Crystal	Symmetry	System	Theory	Remark	Result
BeAg2SiTe4	I-4	-	DSH	-	calculated widest gap in the density of states around EF 1.897 eV; calculated energy gap between occupied and unoccupied states 1.897 eV
SrAlNbO5	C2/c, #15	neutral vacant aluminum site, 32-atom cell	mBEEF	-	net spin magnetic moment per cell 3.001 Bohr magnetons; largest atomic spin magnetic moment 0.669 Bohr magnetons
Sc3In2AlN6	P2/m, #10	-	DFT (r2SCAN)	-	cell parameter a 5.515 angstrom; b 3.160 angstrom; lattice constant c 7.784 angstrom
AuCu2GaTe4	I-42m, #121	silicon dopant on a gallium site, 1 in 4	MACE-MPA-0 (machine-learned potential)	-	substitutional energy 0.63 eV
BaSr3Cu2	C2/m, #12	zinc dopant on a copper site (site 2 of 2), 1 in 12	DFT (r2SCAN)	-	DOS within ~0.4 eV of EF 0.878 states/eV per atom
Zr3O	P6_322, #182	-	hybrid DFT (HSE06)	doubtful: it includes the strain energy of another functional's geometry	ΔHf -1.46 eV atom⁻¹
BaZn3Al4	P4/mmm, #123	germanium dopant on an aluminum site, 1 in 16	rMS-RPBEl	-	DOS within ~0.4 eV of EF 0.337 states/eV per atom
PbCd2Hg2Se5	P1, #1	neutral vacant mercury site (site 2 of 2), 30-atom cell, from the pure elements	DFT (r2SCAN)	doubtful: it includes the strain energy of another functional's geometry	formation energy 1.51 eV
Hf3ScAs2	P-4m2, #115	-	MS-B86bl	doubtful	DOS within ~0.4 eV of EF 0.665 states/eV per atom; excess enthalpy over a mechanical mixture of P4/nmm Sc2As and P4/nmm Hf2As 87.38 meV atom⁻¹
SrRu2GeP	I4mm, #107	-	r²SCAN+D3(BJ)-ATM	-	DOS within ~0.4 eV of EF 0.433 states/eV per atom
MgSc3N	P1, #1	-	DFT (r2SCAN)	-	cell parameter a 3.217 angstrom; b 5.595 angstrom; lattice constant c 10.72 angstrom
AcMnOTe2	C2/m, #12	neutral interstitial actinium, 30-atom cell, from the pure elements	r²SCAN+rVV10	not the ground state; doubtful: it includes the strain energy of another functional's geometry	formation energy -0.24 eV
YAgSTe	C2/m, #12	-	DFT-PBEsol	-	volume 24.7 Å3/atom
Ag2HgSnTe4	I-42m, #121	neutral tellurium-on-silver antisite, 32-atom cell, from the pure elements	MACE-MPA-0+D3(BJ) (machine-learned potential)	-	formation energy 0.92 eV
Ta2Pt	I4/mcm	-	PET-MAD-S 1.6 (machine-learned potential)	-	volume 17.7 Å3/atom
Ta4AuC3	P63/mmc	B substituting for C (site 2 of 2), 5.56% B	r²SCAN+D3(BJ)-ATM+SOC	-	DOS within ~0.4 eV of EF 0.366 states/eV per atom